Computed values

## YAlBN3 (P3m1, trigonal)
r²SCAN+rVV10 results
volume per atom: 11.2 Å³/atom

## Rb2PbSeSO6 (R-3m, rhombohedral)
SevenNet-0 (machine-learned potential) results
volume per atom: 19.2 Å³/atom